LiInSnTe4 (I-4) by HSE06 -> computed band gap 1.54 eV
magnesium thioaluminate (Imma) by r2SCAN -> electronic permittivity by r2SCAN 5.29
Ag5Cl7 (P-1) by HSE06 -> density 4.27 g/cm³, energy above competing phases 37 meV/atom
CsOH·4H2O (P1) by r2SCAN+rVV10 -> volume 9.3 Å³ per atom
LiSc2NbO6 (R3) by r2SCANh -> magnetic moment 0.00 μB per atom
NaTi2Cd2C (P63/mmc) by r2SCAN -> density 5.54 g/cm³, energy above competing phases 51 meV/atom, cohesive energy 3.78 eV/atom, states at Fermi level 0.59 per eV per atom
Ru2BaO6 (P-31m) by HSE06 -> computed least direct gap 2.30 eV, density 5.42 g/cm³
W2Ti3O11Cl2 (P1) by r2SCAN+rVV10 -> volume 14.2 Å³ per atom
CsAuC2N2 (R-3m) by r2SCAN+rVV10 -> density 4.48 g/cm³, energy above competing phases 163 meV/atom, cohesive energy 5.04 eV/atom
sodium hydrogen selenide (Cc) by HSE06 -> computed band gap 3.70 eV
CrCaF5 (C2/c) by r2SCAN -> formation energy -3.59 eV per atom
NbPtSi (Pnma) by r2SCAN -> magnetic moment 0.00 μB per atom